DFT results

Crystal  System  Method  Remark  Work function after adsorption [eV]
Ru(0001), with a quarter layer of O in hcp hollows (2×2)  intact adsorbed pyridine, coverage 0.99 per nm²  r2SCAN on r2SCAN+rVV10 geometries  -  3.83
clean Mo(110) surface  reacted Mo(C6H6)2 (split into C12H11Mo (on Mo) and H (on Mo)), adsorbed at an areal density of 0.89/nm²  r2SCAN on r2SCAN+rVV10 geometries  other products may be lower  3.29